- Si2ON2 (Cmc21), Fe on Si's site: r2SCAN with HSE06 band edges (remark: such peaks were too low in GaN; this method missed its lab check on levels) emission peak if radiative (electron capture at charge 0) 4.08 eV
- wurtzite ZnO (P6₃mc, hexagonal), Mn at the Zn position: r2SCAN with HSE06 band edges (remark: such peaks were too low in GaN; this method missed its lab check on levels) emission peak if radiative (hole capture at charge 0) 0.80 eV
- monoclinic HfO2 (P21/c), Mo on Hf's site: r2SCAN with HSE06 band edges (remark: such peaks were too low in GaN) emission peak if radiative (electron capture at charge +1) 2.06 eV
- α-quartz GeO2 (P3121), Y on Ge's site: r2SCAN with HSE06 band edges + a polaron self-interaction correction (remark: such peaks were too low in GaN; this method missed its lab check on levels) emission peak if radiative (electron capture at charge 0) 1.70 eV
- 2H-WS2 (P63/mmc), Rh on W's site: r2SCAN+rVV10 with HSE06 band edges (remark: such peaks were too low in GaN) emission peak if radiative (hole capture at charge -1) 0.68 eV
- alpha-GaN, Cr in an interstitial position: r2SCAN with HSE06 band edges (remark: a lower state may be missing; an unsure finite-size correction; such peaks were too low in GaN) emission peak if radiative (hole capture at charge +2) 0.94 eV
- CuAu-ordered GaAlAs₂ (P4̄m2, tetragonal), Zn in an interstitial position, alloy with ordered site occupancies: r2SCAN with HSE06 band edges (remark: a lower state may be missing; a charge may not be stable; such peaks were too low in GaN) emission peak if radiative (hole capture at charge +1) 0.87 eV
- tetragonal MgF₂, Ga at the Mg position: r2SCAN with HSE06 band edges (remark: such peaks were too low in GaN; this method missed its lab check on levels) emission peak if radiative (hole capture at charge -1) 4.63 eV
- ScAl₇N₈ (Cm, monoclinic), C at the N position, ordered alloy, 4b site with 3 Al and 1 Sc nearest neighbors at an average distance of 1.91 Å: r2SCAN with HSE06 band edges (remark: such peaks were too low in GaN; this method missed its lab check on levels) emission peak if radiative (electron capture at charge 0) 2.04 eV
- baddeleyite (ZrO₂), As at the O position, Wyckoff position 4e, coordinated by 3 Zr and 1 O at an average distance of 2.21 Å: r2SCAN with HSE06 band edges (remark: such peaks were too low in GaN; this method missed its lab check on levels) emission peak if radiative (hole capture at charge -1) 2.39 eV
- rhombohedral BaTiO₃, As in an interstitial position: r2SCAN with HSE06 band edges (remark: a lower state may be missing; an unsure finite-size correction; such peaks were too low in GaN) emission peak if radiative (electron capture at charge +5) 1.32 eV
- zinc-blende AlAs (F4̄3m, cubic), Si in an interstitial position: r2SCAN with HSE06 band edges (remark: a lower state may be missing; a charge may not be stable; such peaks were too low in GaN) emission peak if radiative (hole capture at charge +1) 0.89 eV
- β-SiC, Cd at the C position: r2SCAN with HSE06 band edges (remark: a lower state may be missing; an unsure finite-size correction; such peaks were too low in GaN) emission peak if radiative (hole capture at charge +2) 0.94 eV
- HfZrO4 (P-1), N on O's site, an ordered alloy, on the 2i site with 1 Hf + 2 Zr + 1 O neighbours at a mean 2.20 Å: r2SCAN with HSE06 band edges (remark: such peaks were too low in GaN; this method missed its lab check on levels) emission peak if radiative (electron capture at charge 0) 2.16 eV
- alpha-BeO, Zn in an interstitial position: r2SCAN with HSE06 band edges (remark: a lower state may be missing; the guest may have taken a host atom's site; such peaks were too low in GaN) emission peak if radiative (hole capture at charge +1) 3.95 eV
- 2H-MoS₂, W in an interstitial position: r2SCAN+rVV10 with HSE06 band edges (remark: a lower state may be missing; such peaks were too low in GaN) emission peak if radiative (electron capture at charge +2) 0.76 eV
- beta-Ga₂O₃, Fe in an interstitial position: r2SCAN with HSE06 band edges (remark: a lower state may be missing; an unsure finite-size correction; such peaks were too low in GaN) emission peak if radiative (hole capture at charge +2) 1.06 eV
- MgAl₂O₄ spinel (Fd3̄m, cubic), H in an interstitial position: r2SCAN with HSE06 band edges (remark: a lower state may be missing; such peaks were too low in GaN) emission peak if radiative (hole capture at charge -1) 3.21 eV
- zircon-type ZrSiO₄, Nb at the Si position: r2SCAN with HSE06 band edges (remark: such peaks were too low in GaN; this method missed its lab check on levels) emission peak if radiative (hole capture at charge 0) 3.73 eV
- α-Al₂O₃, Se at the O position: r2SCAN with HSE06 band edges (remark: such peaks were too low in GaN) emission peak if radiative (electron capture at charge +1) 4.42 eV
- ZB GaAs, H at the As position: r2SCAN with HSE06 band edges (remark: such peaks were too low in GaN) emission peak if radiative (electron capture at charge +2) 0.39 eV
- B-Ta2O5 (C2/c), interstitial Au: r2SCAN with HSE06 band edges (remark: a lower state may be missing; such peaks were too low in GaN) emission peak if radiative (electron capture at charge +3) 1.47 eV
- 2H-AlN, As at the Al position: r2SCAN with HSE06 band edges (remark: such peaks were too low in GaN) emission peak if radiative (hole capture at charge 0) 1.84 eV
- As₂Se₃ (C2/m, monoclinic), Ni in an interstitial position: r2SCAN+rVV10 with HSE06 band edges (remark: a lower state may be missing; a charge may not be stable; such peaks were too low in GaN; this method missed its lab check on levels) emission peak if radiative (electron capture at charge +1) 0.46 eV
- alpha-Si₃N₄, Pd at the Si position, 6c site, 4-fold coordinated by nitrogen, average site–N distance 1.74 Å: r2SCAN with HSE06 band edges (remark: such peaks were too low in GaN) emission peak if radiative (hole capture at charge -2) 2.52 eV
- MgZn₇Se₈ (F4̄3m, cubic), Zr at the Mg position, alloy with ordered site occupancies: r2SCAN with HSE06 band edges (remark: such peaks were too low in GaN) emission peak if radiative (hole capture at charge +1) 1.23 eV
- YAG (Y₃Al₅O₁₂) (Ia3̄d, cubic), Cl in an interstitial position: r2SCAN with HSE06 band edges + a polaron self-interaction correction (remark: a lower state may be missing; a charge may not be stable; the guest may have taken a host atom's site; such peaks were too low in GaN) emission peak if radiative (electron capture at charge 0) 1.38 eV
- Cu2O (Pn-3m), interstitial Zn: r2SCAN with HSE06 band edges (remark: a lower state may be missing; such peaks were too low in GaN) emission peak if radiative (hole capture at charge 0) 0.96 eV
- bixbyite In₂O₃, Ni in an interstitial position: r2SCAN with HSE06 band edges (remark: a lower state may be missing; a charge may not be stable; an unsure finite-size correction; the carriers may be the host's own; such peaks were too low in GaN) emission peak if radiative (electron capture at charge +3) 1.41 eV
- A-type La₂O₃, Sn at the La position: r2SCAN with HSE06 band edges (remark: such peaks were too low in GaN; this method missed its lab check on levels) emission peak if radiative (hole capture at charge -1) 1.54 eV
- GeSi₃ (P4̄m2, tetragonal), Co in an interstitial position, alloy with ordered site occupancies: r2SCAN with HSE06 band edges (remark: a lower state may be missing; such peaks were too low in GaN; this method missed its lab check on levels) emission peak if radiative (hole capture at charge 0) 0.70 eV
- low quartz (SiO₂), Sc at the Si position: r2SCAN with HSE06 band edges + a polaron self-interaction correction (remark: such peaks were too low in GaN; this method missed its lab check on levels) emission peak if radiative (electron capture at charge 0) 3.86 eV